First-principles data

According to r2SCAN on PBEsol geometries, randomly distributed N vacancies in ZrN [Fm-3m] (2.9 per 100 lattice sites, or 6% of the N sites) has a density of states at the Fermi level of 0.33 states/(eV atom).
According to RPBE//rev-vdW-DF2, H loss from adsorbed cyclopentadienyl to give cyclo[CCHCHCHCH]* and H* on Al-terminated RuAl(100) (remark: not checked against measurements) has a reaction energy with each species adsorbed separately of 0.44 eV.